Simulation summary

Within a learned potential, on a structure that the potential relaxed and DFT didn't, RuWO6 in P2, no. 3 is found to have a MLIP-relaxed volume (no DFT relaxation) of 12.05 Å^3/atom, an energy of formation ΔEf from a machine-learned interatomic potential at the geometry optimized with that potential rather than DFT of -1.422 eV per atom and a ΔE_MLIP vs. competing phases (MLIP-relaxed, not DFT-relaxed) of 97 meV/atom. V3Rh2 in I4/mmm, no. 139 was studied in a learned potential, on a structure that the potential relaxed and DFT didn't, where its MLIP-relaxed volume (no DFT relaxation) equals 13.59 Å^3/atom, its energy of formation ΔEf from a machine-learned interatomic potential at the geometry optimized with that potential rather than DFT equals -0.320 eV per atom and its ΔE_MLIP vs. competing phases (MLIP-relaxed, not DFT-relaxed) equals 82 meV/atom. HfOH in P-62m was studied in a learned potential, on a structure that the potential relaxed and DFT didn't, where its MLIP-relaxed volume (no DFT relaxation) equals 8.89 Å^3/atom, its energy of formation ΔEf from a machine-learned interatomic potential at the geometry optimized with that potential rather than DFT equals -1.781 eV per atom and its ΔE_MLIP vs. competing phases (MLIP-relaxed, not DFT-relaxed) equals 436 meV/atom. KLiFeNbO5 in C2, no. 5 was studied in a learned potential, on a structure that the potential relaxed and DFT didn't, where its MLIP-relaxed volume (no DFT relaxation) equals 12.44 Å^3/atom, its energy of formation ΔEf from a machine-learned interatomic potential at the geometry optimized with that potential rather than DFT equals -2.322 eV per atom and its ΔE_MLIP vs. competing phases (MLIP-relaxed, not DFT-relaxed) equals 105 meV/atom. LiAgFeNbO5 in P31m, no. 157 was studied in a learned potential, on a structure that the potential relaxed and DFT didn't, where its MLIP-relaxed volume (no DFT relaxation) equals 12.39 Å^3/atom, its energy of formation ΔEf from a machine-learned interatomic potential at the geometry optimized with that potential rather than DFT equals -1.958 eV per atom and its ΔE_MLIP vs. competing phases (MLIP-relaxed, not DFT-relaxed) equals 112 meV/atom. MoSiC2 in P63mc was studied in a learned potential, on a structure that the potential relaxed and DFT didn't, where its MLIP-relaxed volume (no DFT relaxation) equals 10.24 Å^3/atom, its energy of formation ΔEf from a machine-learned interatomic potential at the geometry optimized with that potential rather than DFT equals 0.136 eV per atom and its ΔE_MLIP vs. competing phases (MLIP-relaxed, not DFT-relaxed) equals 401 meV/atom. BiSe2 in C2/m, no. 12 was studied in a learned potential, on a structure that the potential relaxed and DFT didn't, where its MLIP-relaxed volume (no DFT relaxation) equals 28.06 Å^3/atom, its energy of formation ΔEf from a machine-learned interatomic potential at the geometry optimized with that potential rather than DFT equals -0.216 eV per atom and its ΔE_MLIP vs. competing phases (MLIP-relaxed, not DFT-relaxed) equals 49 meV/atom. ScAlP in Cmcm, no. 63 was studied in a learned potential, on a structure that the potential relaxed and DFT didn't, where its MLIP-relaxed volume (no DFT relaxation) equals 16.34 Å^3/atom, its energy of formation ΔEf from a machine-learned interatomic potential at the geometry optimized with that potential rather than DFT equals -0.860 eV per atom and its ΔE_MLIP vs. competing phases (MLIP-relaxed, not DFT-relaxed) equals 238 meV/atom. Y2Fe3 in P4332, no. 212 was studied in a learned potential, on a structure that the potential relaxed and DFT didn't, where its MLIP-relaxed volume (no DFT relaxation) equals 19.63 Å^3/atom, its energy of formation ΔEf from a machine-learned interatomic potential at the geometry optimized with that potential rather than DFT equals 0.361 eV per atom and its ΔE_MLIP vs. competing phases (MLIP-relaxed, not DFT-relaxed) equals 391 meV/atom. Li2WS4 in I-42m was studied in a learned potential, on a structure that the potential relaxed and DFT didn't, where its MLIP-relaxed volume (no DFT relaxation) equals 23.95 Å^3/atom, its energy of formation ΔEf from a machine-learned interatomic potential at the geometry optimized with that potential rather than DFT equals -0.889 eV per atom and its ΔE_MLIP vs. competing phases (MLIP-relaxed, not DFT-relaxed) equals 160 meV/atom. Within a learned potential, on a structure that the potential relaxed and DFT didn't, Ni2Pd6B in Pmmm, no. 47 is found to have a MLIP-relaxed volume (no DFT relaxation) of 13.08 Å^3/atom, an energy of formation ΔEf from a machine-learned interatomic potential at the geometry optimized with that potential rather than DFT of -0.121 eV per atom and a ΔE_MLIP vs. competing phases (MLIP-relaxed, not DFT-relaxed) of 37 meV/atom. Within a learned potential, on a structure that the potential relaxed and DFT didn't, Mo2Tc3O12 in I213, no. 199 is found to have a MLIP-relaxed volume (no DFT relaxation) of 12.34 Å^3/atom, an energy of formation ΔEf from a machine-learned interatomic potential at the geometry optimized with that potential rather than DFT of -1.470 eV per atom and a ΔE_MLIP vs. competing phases (MLIP-relaxed, not DFT-relaxed) of 266 meV/atom. NaBaGeTaO6 in F-43m, no. 216 was studied in a learned potential, on a structure that the potential relaxed and DFT didn't, where its MLIP-relaxed volume (no DFT relaxation) equals 11.76 Å^3/atom, its energy of formation ΔEf from a machine-learned interatomic potential at the geometry optimized with that potential rather than DFT equals -2.714 eV per atom and its ΔE_MLIP vs. competing phases (MLIP-relaxed, not DFT-relaxed) equals 68 meV/atom. Within a learned potential, on a structure that the potential relaxed and DFT didn't, Fe2WGe in P63/mmc, no. 194 is found to have a MLIP-relaxed volume (no DFT relaxation) of 12.91 Å^3/atom, an energy of formation ΔEf from a machine-learned interatomic potential at the geometry optimized with that potential rather than DFT of 0.139 eV per atom and a ΔE_MLIP vs. competing phases (MLIP-relaxed, not DFT-relaxed) of 207 meV/atom. Pt3AlO2 in P-3m1, no. 164 was studied in a learned potential, on a structure that the potential relaxed and DFT didn't, where its MLIP-relaxed volume (no DFT relaxation) equals 11.85 Å^3/atom, its energy of formation ΔEf from a machine-learned interatomic potential at the geometry optimized with that potential rather than DFT equals -1.402 eV per atom and its ΔE_MLIP vs. competing phases (MLIP-relaxed, not DFT-relaxed) equals 128 meV/atom. Within a learned potential, on a structure that the potential relaxed and DFT didn't, LiB2C5N in Pnma, no. 62 is found to have a MLIP-relaxed volume (no DFT relaxation) of 8.88 Å^3/atom. VMoO5F in Pm, no. 6 was studied in a learned potential, on a structure that the potential relaxed and DFT didn't, where its MLIP-relaxed volume (no DFT relaxation) equals 12.15 Å^3/atom, its energy of formation ΔEf from a machine-learned interatomic potential at the geometry optimized with that potential rather than DFT equals -2.202 eV per atom and its ΔE_MLIP vs. competing phases (MLIP-relaxed, not DFT-relaxed) equals 20 meV/atom. MgCr6ZnN2 in Fm-3m was studied in a learned potential, on a structure that the potential relaxed and DFT didn't, where its MLIP-relaxed volume (no DFT relaxation) equals 11.85 Å^3/atom, its energy of formation ΔEf from a machine-learned interatomic potential at the geometry optimized with that potential rather than DFT equals -0.102 eV per atom and its ΔE_MLIP vs. competing phases (MLIP-relaxed, not DFT-relaxed) equals 193 meV/atom. Within a learned potential, on a structure that the potential relaxed and DFT didn't, NiPd6Se4 in P21, no. 4 is found to have a MLIP-relaxed volume (no DFT relaxation) of 16.46 Å^3/atom, an energy of formation ΔEf from a machine-learned interatomic potential at the geometry optimized with that potential rather than DFT of -0.291 eV per atom and a ΔE_MLIP vs. competing phases (MLIP-relaxed, not DFT-relaxed) of 27 meV/atom. Hf3IrO4H4 in P4/mmm, no. 123 was studied in a learned potential, on a structure that the potential relaxed and DFT didn't, where its MLIP-relaxed volume (no DFT relaxation) equals 9.12 Å^3/atom, its energy of formation ΔEf from a machine-learned interatomic potential at the geometry optimized with that potential rather than DFT equals -1.948 eV per atom and its ΔE_MLIP vs. competing phases (MLIP-relaxed, not DFT-relaxed) equals 188 meV/atom. Cd3IrO6 in R-3 was studied in a learned potential, on a structure that the potential relaxed and DFT didn't, where its MLIP-relaxed volume (no DFT relaxation) equals 13.12 Å^3/atom, its energy of formation ΔEf from a machine-learned interatomic potential at the geometry optimized with that potential rather than DFT equals -1.001 eV per atom and its ΔE_MLIP vs. competing phases (MLIP-relaxed, not DFT-relaxed) equals 68 meV/atom. Measurements on TaAl (phase not stated) find a formation enthalpy of -19.2 kcal/mol (298 K). Within a learned potential, on a structure that the potential relaxed and DFT didn't, TaAl in P4/mmm, no. 123 is found to have a MLIP-relaxed volume (no DFT relaxation) of 16.49 Å^3/atom, an energy of formation ΔEf from a machine-learned interatomic potential at the geometry optimized with that potential rather than DFT of -0.235 eV per atom and a ΔE_MLIP vs. competing phases (MLIP-relaxed, not DFT-relaxed) of 66 meV/atom. La2CoN2 in I4/mmm, no. 139 was studied in a learned potential, on a structure that the potential relaxed and DFT didn't, where its MLIP-relaxed volume (no DFT relaxation) equals 17.08 Å^3/atom, its energy of formation ΔEf from a machine-learned interatomic potential at the geometry optimized with that potential rather than DFT equals -1.096 eV per atom and its ΔE_MLIP vs. competing phases (MLIP-relaxed, not DFT-relaxed) equals 66 meV/atom. CuCd4O5 in Imm2 was studied in a learned potential, on a structure that the potential relaxed and DFT didn't, where its MLIP-relaxed volume (no DFT relaxation) equals 12.44 Å^3/atom, its energy of formation ΔEf from a machine-learned interatomic potential at the geometry optimized with that potential rather than DFT equals -1.135 eV per atom and its ΔE_MLIP vs. competing phases (MLIP-relaxed, not DFT-relaxed) equals 64 meV/atom.